{"compound": "Ti3AlC(001)/monoclinic HfO2(001)/Ti3AlC(001)", "system": "Ti atom (bonded to 2 C at 2.02 Å, 1 F at 2.14 Å and 2 Al at 2.77 to 2.88 Å; bonded to the added F; 2.1 Å into the electrode from the electrode's other outer plane) at interstitial F (4.1 Å into the electrode from the electrode's outer plane) in a stack", "method": "PBEsol ΔSCF on r2SCAN geometries", "remark": "atoms' shifts narrowly missed their lab check; one small model of the interface; the stack's own moments are left out", "XPS binding-energy shift of Ti 2p from the same atom's defect-free value [eV]": 0.23, "Ti 2p core-level shift in the initial-state approximation, with respect to the same atom in the absence of the defect [eV]": 0.28, "final-state relaxation contribution to the Ti 2p BE shift vs. the same atom with no defect [eV]": -0.05}